Calculated properties

| Formula | Symmetry | Case | Theory | Lowest optical-branch frequency at the BZ center (negative for an imaginary mode) [1/cm] |
|---|---|---|---|---|
| ordered Zn₀.₅Hg₀.₅Br₂ | - | freestanding sheet | PBEsol | 38.96 |
| ordered CuMgAs₀.₂₅P₀.₇₅ | P4̄3m | - | MACE-MPA-0 (machine-learned potential) | 84.98 |
| perovskite magnesium metagermanate | Pnma | - | SevenNet-l3i5 (machine-learned potential) | -60.94 |
| Al2PAs | R3m | - | PET-OMat-S+D3(BJ) (machine-learned potential) | 81.12 |
| low cristobalite (silica) | - | - | SevenNet-0 (machine-learned potential) | 31.02 |
| TaV₂N₃ | P6̄m2 | - | PET-OMat-S (machine-learned potential) | 164.8 |
| TiSiC2 | R3m | - | PBE | 165.1 |
| ordered CdTe₀.₂₅S₀.₇₅ | P4̄3m | +2.4% uniaxial strain parallel to [111] | PBEsol | 45.79 |
| VNb₂CN₂ | Immm | - | MACE-MPA-0 (machine-learned potential) | 55.52 |
| TiInN₂ | P4/mmm | - | PBEsol | 50.78 |
| ordered Cd₀.₅Zn₀.₅O | P3m1 | +1.5% biaxial strain parallel to (0001) | PET-MAD-S 1.6 (machine-learned potential) | 70.16 |
| ordered Si₀.₅Ge₂.₅N₄ | I4̄ | - | PET-MAD-S 1.6 (machine-learned potential) | 157.8 |